Computed values

1. AlGaAs₂(112) [zincblende (110)]/ZnGeAs₂(110) heterointerface, coincidence cell 2: r2SCAN+rVV10 with HSE06 band edges (remark: not checked against measurements) valence-band edge of AlGaAs₂ above that of ZnGeAs₂ -0.37 eV, conduction-band edge of AlGaAs₂ above that of ZnGeAs₂ 0.36 eV
2. Pd2Si on AlSb(110): r2SCAN with HSE06 band edges (remark: this method failed a lab check: a barrier's change between two contacts on one III–V crystal; this method failed a lab check: a barrier's change between two nitrides or other such compounds on Si or Ge) n-type Schottky barrier height 1.01 eV, p-type Schottky barrier height 0.57 eV
3. InAlP₂(110)/Hf interface: r2SCAN with HSE06 band edges (remark: this method failed a lab check: a barrier's change between two contacts on one III–V crystal; this method failed a lab check: a barrier's change between two nitrides or other such compounds on Si or Ge) n-type Schottky barrier height 0.90 eV, p-type Schottky barrier height 1.33 eV
4. amorphous Zr0.8Zn0.2O1.8 on GaN: r2SCAN with hybrid band edges (remark: a learned potential made the glass; this method failed a lab check: barrier for electrons) conduction-edge offset (Zr₀.₈Zn₀.₂O₁.₈ minus GaN) 1.496 eV
5. NbN(100)/WSSe monolayer (S side down): r2SCAN+rVV10 with HSE06 band edges (remark: this method failed a lab check: a barrier's change between two contacts, against spectra) n-type Schottky barrier height 0.43 eV, p-type Schottky barrier height 1.50 eV
6. a-Hf₀.₆Ta₀.₄O₂.₂/GaN interface: r2SCAN with hybrid band edges (remark: a learned potential made the glass) valence-edge offset (barrier for holes from GaN into Hf₀.₆Ta₀.₄O₂.₂) 1.181 eV
7. BaF₂(111) covered by Ga(001): r2SCAN+rVV10 shortest interfacial contact distance 2.21 Å, interface dipole potential 1.67 eV
8. Cu(100) contact to cubic LaAlO₃(100): r2SCAN+rVV10 with HSE06 band edges (remark: this method failed a lab check: a barrier's change between two metals on one substrate) n-type Schottky barrier height 1.60 eV, p-type Schottky barrier height 3.27 eV
9. NiO(100) covered by Pt₂Si(100): r2SCAN+rVV10 shortest interfacial contact distance 1.72 Å, interface dipole potential 0.97 eV
10. Ba₂ZnN₂(001) covered by Ba₂ZnAs₂(010): r2SCAN+rVV10 work of separation 0.58 J/m2, shortest interfacial contact distance 2.73 Å, interface dipole potential 1.11 eV
11. a-In₀.₅Y₀.₅O₁.₂₉N₀.₁₄/GaN interface: dielectric-dependent PBE0 (remark: a learned potential made the glass) calculated forbidden gap width of the dielectric 3.418 eV
12. Ca₂Ta₂O₇(100)/GdTaO₄(001) heterointerface: r2SCAN+rVV10 with HSE06 band edges (remark: 4f levels left out) valence-band edge of Ca₂Ta₂O₇ above that of GdTaO₄ 0.65 eV, conduction-band edge of Ca₂Ta₂O₇ above that of GdTaO₄ -1.24 eV
13. a-HfO₂ with a crystalline RuTa metal gate, with 2 O/nm² at the interface: DFT (r2SCAN) (remark: a learned potential made the glass) Φ_m,vac (separated metal slab) 4.678 eV, W_sep (unrelaxed) 3.275 J/m2
14. Pt(111) on a WO₃(010) substrate: r2SCAN+rVV10 with HSE06 band edges n-type Schottky barrier height 0.13 eV
15. MoN(101̄0) covered by tetragonal HfO₂(001): r2SCAN+rVV10 (remark: an idealized interface; this method failed its lab check) ion-clamped inverse interfacial capacitance C_i⁻¹ -0.4 m²/F, frozen-ion interfacial contribution to the equivalent oxide thickness -0.1 Å
16. Ta₃N₅(110)/Bi₂GeO₅(100) heterointerface: r2SCAN+rVV10 with HSE06 band edges valence-band edge of Ta₃N₅ above that of Bi₂GeO₅ 1.55 eV
17. AlGaN₂(0001)/MoSi₂ interface: DFT (r2SCAN) areal energy density of the interface 2.33 J/m2
18. Ia-3 La2O3(110) on Fm-3m Pd(110): r2SCAN+rVV10 (remark: this method missed its lab check) out-of-plane high-frequency dielectric constant of the film 4.03
19. R-3c InF3(0001) on P-3m1 La2O3(0001): r2SCAN+rVV10 work of separation 1.35 J/m2, shortest interfacial contact distance 2.03 Å, interface dipole potential 0.60 eV
20. O-terminated diamond(001)/Nb₃Ge interface: DFT (r2SCAN) areal energy density of the interface -4.00 J/m2
21. cubic CdS(110) covered by Cr₅B₃(101): r2SCAN+rVV10 (remark: this method failed a lab check: work of separation) work of separation 2.25 J/m2
22. Hf₅Te₄(110) covered by NiAl(110): r2SCAN+rVV10 work of separation 1.38 J/m2, shortest interfacial contact distance 2.67 Å, contact potential difference Φ(NiAl) − Φ(Hf₅Te₄) 1.39 eV
23. InAs0.375P0.625/InP on InP(110): HSE06 + SOC conduction-band edge of InP above that of InAs₀.₃₇₅P₀.₆₂₅ 0.134 eV, valence-band edge of InAs₀.₃₇₅P₀.₆₂₅ above that of InP 0.273 eV, calculated energy gap of InAs₀.₃₇₅P₀.₆₂₅ 0.977 eV, calculated energy gap of InP 1.384 eV
24. MoSe₂ monolayer covered by SiO₂(101) [P4₁2₁2]: r2SCAN+rVV10 (remark: this method missed its lab check) zero-frequency relative permittivity of the film in the normal direction 4.09
25. Zn₂SnO₄(100) [spinel (110)]/HfPdSn(110) heterointerface: r2SCAN+rVV10 with HSE06 band edges valence-band edge of Zn₂SnO₄ above that of HfPdSn -2.34 eV, conduction-band edge of Zn₂SnO₄ above that of HfPdSn -0.11 eV
26. β-Ga₂O₃(001)/VSi₂ interface: r2SCAN with HSE06 band edges (remark: this method failed its lab check) n-type Schottky barrier height 0.22 eV, p-type Schottky barrier height 3.97 eV
27. ZnTe(110)/Hf₂Au interface: DFT (r2SCAN) areal energy density of the interface 0.62 J/m2
28. Ni(111) on CuAlO2(01−12) (delafossite structure): r2SCAN+rVV10 (remark: this method failed a lab check: a work of adhesion's change between two substrates) work of separation 1.47 J/m2, work of adhesion (limited to the metal's work of cohesion) 1.47 J/m2, wetting angle 114 deg
29. Ti2AlN on CdZnTe2(001): r2SCAN with HSE06 band edges (remark: this method failed a lab check: a barrier's change between two contacts on one III–V crystal; this method failed a lab check: a barrier's change between two nitrides or other such compounds on Si or Ge) n-type Schottky barrier height 0.67 eV, p-type Schottky barrier height 0.81 eV
30. Cu₂O(111) covered by TaS₂(0001): r2SCAN+rVV10 (remark: this method failed a lab check: work of separation) work of separation 0.89 J/m2
31. NaTaO3/LaAl0.5In0.5O3 on GdScO3(001): a dielectric-dependent hybrid + SOC (remark: this method failed a lab check: barrier for electrons) conduction-band edge of LaAl₀.₅In₀.₅O₃ above that of NaTaO₃ 2.171 eV
32. Hf₃AlN(001) covered by YH₂(111): r2SCAN+rVV10 work of separation 1.85 J/m2, shortest interfacial contact distance 1.93 Å, contact potential difference Φ(YH₂) − Φ(Hf₃AlN) -1.16 eV